Simulation summary

Task: estimate the LAK on r2SCAN geometries result for an O atom (bonded to 2 In and 1 Ga; 3.88 Å from the defect) at interstitial H (charge -1; as H on metal; nearest metals In at 1.8 Å, In at 1.9 Å, Zn at 2.8 Å, Zn at 3.0 Å and Zn at 3.3 Å) in a-InGaZnO4 (low density, 5.24 g/cc) (remark: such values missed their lab check; a learned potential made the glass; usually not the lowest form at this charge; includes a lasting rearrangement of the glass).
Answer: ¹⁷O C_Q 4.29 MHz

Q: What does LAK on r2SCAN geometries give for an O atom (bonded to 1 In and 3 Zn; 3.66 Å from the defect) at interstitial H (charge +1; as a hydroxyl; nearest metals Zn at 2.4 Å, In at 2.5 Å, Zn at 2.6 Å, In at 2.6 Å and In at 2.7 Å) in indium zinc oxide (amorphous, 1 In per 1 Zn) (remark: such values missed their lab check; a learned potential made the glass; the sign means little, as η is near 1)?
A: The ¹⁷O C_Q is -2.01 MHz.

Task: estimate the HSE06 on r2SCAN geometries result for an O atom (bonded to 4 Zn at 1.94 to 2.22 Å) in amorphous In-Zn oxide (In:Zn = 1:3) (defect-free, quenched sample 2) (remark: such values missed their lab check; a learned potential made the glass).
Answer: ¹⁷O C_Q 3.13 MHz

Task: estimate the DFT-r2SCAN result for an O atom (bonded to 1 In and 3 Zn; 2.67 Å from the defect) (the lower in coupling of 2 such) at an O vacancy holding one H (charge -1; as H on metal; the missing O was bonded to 4 Zn; nearest metals Zn at 1.5 Å, Zn at 1.7 Å, In at 2.1 Å, Zn at 2.7 Å and Zn at 3.3 Å) in amorphous multicomponent oxide with In, Ga and Zn cations in a mole ratio of 1:1:4 (remark: such values missed their lab check; a learned potential made the glass; it may ionize in a larger cell; metals trap two of the electrons, and in HSE06 such forms are almost never as stable as charge +1).
Answer: ¹⁷O C_Q 1.59 MHz and EFG tensor asymmetry 0.74